Hg₂RuF₆ [C2/m] by r2SCAN+rVV10 → mean atomic volume 15.0 Å^3/atom
CaPdAlSi₂ [I-4m2] by r²SCAN → N(E_F) 0.21 per eV per atom
K2Hg2(SO3)Cl4 [P21/m] by r²SCAN → splitting of the top two valence bands 0.00 eV
Y₈As₃S₄ [C2/m] by r²SCAN → Y-4d N(E_F) per eV per Y atom 0.58, As-4s N(E_F) per eV per As atom 0.003, As-4p N(E_F) per eV per As atom 0.086, S-3p N(E_F) per eV per S atom 0.051
SrCa₂B₁₈ [P4/mmm] by r²SCAN → E_f -0.49 eV atom⁻¹
C₂₆H₃₆N₄O₈Zn [P-1] by r2SCAN+rVV10 → mean N Bader volume 12.6 Å^3, mean H Bader volume 5.3 Å^3, mean Zn Bader volume 9.0 Å^3, mean C Bader volume 9.3 Å^3, mean O Bader volume 17.3 Å^3
CsNaNpF₆ [P-31c] by r2SCAN+U → magnitude of C_Q(Na) 0.453 MHz, highest zero-field quadrupole resonance frequency of the Na nuclei 0.226 MHz, V_zz at the F nucleus 2.79 ×10²¹ V/m², EFG asymmetry (F) 0.14
Ca₁₀(CO₃)(PO₄)₆ [P1] by r²SCAN → conduction-band effective mass at 12° from the a axis 0.62 mₑ, electron effective mass at 3° from [01−1] 0.65 mₑ, electron effective mass at 10° from [1−1−1] 0.71 mₑ